First-principles data

At the DFT-PBE level, orthorhombic SiGe in Pmma shows a volume of 22.0 Å³/atom.
At the DFT-PBE level, the alpha-tin(II) sulfide (110) surface (3.8 Å thick film) shows an ionization potential of 5.25 eV. When SnS (Pnma) is measured, the ionisation energy is 4.71 eV (single crystal, 300 K, XPS).
At the PET-OMat-S (machine-learned potential) level, PdNiGeSi in Pmn21 shows a volume of 14.4 Å³/atom.
According to DFT-PBE, orthorhombic ZrTiSi<sub>4</sub> in F222 has a lattice constant a of 4.972 Å, a lattice constant b of 8.512 Å, a lattice constant c of 8.794 Å, a density of 4.487 g/cm³, a mean distance to the nearest neighbour of 2.607 Å and a shortest distance between two atoms of 2.589 Å.
At the DFT-PBEsol level, a (110) film of HfC (hafnium monocarbide) (thickness ≈ 10 Å, Nb substituted for the outermost Hf) shows a density of states within about 0.2 eV of the Fermi level of 0.506 states/eV per atom.
At the PBE+D3(BJ) level, hexagonal WMoSe<sub>4</sub> in P-6m2 ((0001) biaxial strain, ε<sub>∥</sub> = -1.6%) shows a lattice constant a of 3.227 Å and a lattice constant c of 12.84 Å.
According to PBE+D3(BJ), a (10-11) film of CaZn<sub>2</sub>Sb<sub>2</sub> (thickness: approx. 14 Å) has an ionization potential of 3.94 eV.
At the LAK level, the tetragonal Al<sub>3</sub>As<sub>2</sub>Bi (100) surface in I-4m2 (10.4 Å thick film) (remark: doubtful: it includes the strain energy of another functional's geometry) shows a surface energy of 0.66 J/m2.
According to PW91, tetragonal RuPdZnPb in P4mm has a density of states within about 0.2 eV of the Fermi level of 0.423 states/eV per atom and a mean Fermi velocity of 4.844 10⁵ m/s.
According to DFT-PBEsol, tetragonal RuPd<sub>2</sub>NiGe<sub>2</sub> in P-4m2 (remark: without LO-TO splitting) has a highest zone-center phonon of 286 cm-1.
At the r²SCAN+rVV10 level, rhombohedral CdAg in R-3m shows a calculated band gap of 0.00 eV. Experiment gives CdAg (Pm-3m) a band gap of 0 eV (metallic, no gap).
According to DFT-r2SCAN, the cubic CuRu<sub>3</sub> (111) surface in Pm-3m (8.6 Å thick film) has a magnetic moment of 0.61 μB/atom.
At the DFT-PBEsol level, the η-AuSn<sub>4</sub> (001) surface in Ccce (12.9 Å thick film) shows a mean distance to the nearest neighbour of 2.777 Å, a distance between the film's outermost nuclei of 11.52 Å and a shortest distance between two atoms of 2.697 Å.
At the HSEsol level, a C<sub>Ge</sub> center in a sheet of GeSe (germanium monoselenide) (biaxially strained in plane by +0.75%, doped at 1 in 16) shows a calculated widest gap near the Fermi level of 1.425 eV and a calculated gap between filled and empty levels of 1.425 eV.
At the HSE03 level, a sheet of CdI2-type tin(IV) selenide (4 ML) shows an electron affinity of 5.23 eV. Measurements on SnSe2 (P-3m1) find an electron affinity of 5.18 eV (n-type).
At the GLLB-SC level, a sheet of trigonal Hf<sub>3</sub>ZrS<sub>8</sub> in P-3m1 (2 ML) shows a calculated smallest direct gap of 2.171 eV.